Computed values

[ωB97M-V/SMD//B3LYP-D4] aqueous HCl etching of the Hf–O bond of Hf(OH)3-OAl(OH)2(H2O) (cluster model of doped/mixed HfO2), 3 further explicit waters, etchant at 1 mol/L, its parts already together, direct path with no adduct (remark: this method missed its lab check; the metal has fewer neighbors than in many solids, so may react far more easily than its film; the metal may hold too few waters; ωB97M-V's barriers on metals are below measured ones; forms with a further bridge, which can be much lower, were left out): gas-phase electronic part of the Gibbs energy barrier at 25 °C = 21.1 kJ/mol, continuum solvation part of the Gibbs energy barrier at 25 °C = 18.6 kJ/mol, zero-point part of the Gibbs energy barrier at 25 °C = 4.2 kJ/mol, thermal enthalpy part of the Gibbs energy barrier at 25 °C = -5.9 kJ/mol, entropic (-TΔS) part of the Gibbs energy barrier at 25 °C = 13.7 kJ/mol
[ωB97M-V/SMD//B3LYP-D4] Si-Si bond cleavage in SiH2(SiH3)-SiH3 (a cluster model of silicon) by HF2⁻ in aqueous solution, 2 further explicit waters, etchant at 1 mol/L, associative path (remark: this method missed its lab check): gas-phase electronic part of the Gibbs energy barrier at 25 °C = 13.2 kJ/mol, continuum solvation part of the Gibbs energy barrier at 25 °C = 45.6 kJ/mol, zero-point part of the Gibbs energy barrier at 25 °C = -8.4 kJ/mol, thermal enthalpy part of the Gibbs energy barrier at 25 °C = 2.0 kJ/mol, entropic (-TΔS) part of the Gibbs energy barrier at 25 °C = 43.6 kJ/mol
[ωB97M-V/SMD//B3LYP-D4] HF2⁻-induced Ge–Ge cleavage of GeH2(GeH3)-GeH3 in water (cluster model for Ge), 2 further explicit waters, etchant at 1 mol/L, direct path with no adduct (remark: this method missed its lab check; a lower path may exist; ωB97M-V's barriers for Ge and SiGe are far above those from measured etch rates): gas-phase electronic part of the Gibbs energy barrier at 25 °C = 56.5 kJ/mol, continuum solvation part of the Gibbs energy barrier at 25 °C = 47.0 kJ/mol, zero-point part of the Gibbs energy barrier at 25 °C = -2.7 kJ/mol, thermal enthalpy part of the Gibbs energy barrier at 25 °C = 5.1 kJ/mol, entropic (-TΔS) part of the Gibbs energy barrier at 25 °C = 39.9 kJ/mol
[ωB97M-V/SMD//B3LYP-D4] H3O⁺-assisted cleavage of the Si–N bond of Si(NHSiH3)(OH)2-NHSiH3 (a Si3N4 model cluster) by H3PO4 in water, 3 further explicit waters, etchant at 1 mol/L, its parts already together, associative path (remark: this method missed its lab check; ωB97M-V's Si-N barriers are far below those from measured etch rates): gas-phase electronic part of the Gibbs energy barrier at 25 °C = 31.5 kJ/mol, continuum solvation part of the Gibbs energy barrier at 25 °C = 7.6 kJ/mol, zero-point part of the Gibbs energy barrier at 25 °C = -12.5 kJ/mol, thermal enthalpy part of the Gibbs energy barrier at 25 °C = -0.9 kJ/mol, entropic (-TΔS) part of the Gibbs energy barrier at 25 °C = 0.8 kJ/mol
[ωB97M-V/SMD//B3LYP-D4] Si–N bond cleavage in Si(CH3)2(NH2)-NHSiH3 (SiCN cluster model) by two HF molecules in aqueous solution, 3 further explicit waters, etchant at 1 mol/L, its parts already together, associative path (remark: this method missed its lab check; ωB97M-V's Si-N barriers are far below those from measured etch rates): gas-phase electronic part of the Gibbs energy barrier at 25 °C = 93.1 kJ/mol, continuum solvation part of the Gibbs energy barrier at 25 °C = -64.5 kJ/mol, zero-point part of the Gibbs energy barrier at 25 °C = 1.5 kJ/mol, thermal enthalpy part of the Gibbs energy barrier at 25 °C = -2.0 kJ/mol, entropic (-TΔS) part of the Gibbs energy barrier at 25 °C = 5.3 kJ/mol
[ωB97M-V/SMD//B3LYP-D4] Cd–Te bond oxidation in Cd(OH)(H2O)2-TeH (CdTe cluster model) by aqueous Br2, 3 further explicit waters, etchant at 1 mol/L, multistep oxidation (remark: this method missed its lab check; rough, as its top isn't a saddle; the metal has fewer neighbors than in many solids, so may react far more easily than its film; the metal may hold too few waters; ωB97M-V's barriers on metals are below measured ones): gas-phase electronic part of the Gibbs energy barrier at 25 °C = -168.7 kJ/mol, continuum solvation part of the Gibbs energy barrier at 25 °C = 103.9 kJ/mol, zero-point part of the Gibbs energy barrier at 25 °C = 12.1 kJ/mol, thermal enthalpy part of the Gibbs energy barrier at 25 °C = -7.2 kJ/mol, entropic (-TΔS) part of the Gibbs energy barrier at 25 °C = 71.8 kJ/mol